Simulation summary

Si-site Ru at the (110) twin boundary in NiSi (MnP structure type), on a Si site at a distance of 1.9 Å from the grain boundary plane, 1 solute atom per 0.68 nm² of boundary; r²SCAN (remark: not checked against measurements); segregation energy relative to a substitutional site in bulk NiSi (negative = favorable segregation): -0.53 eV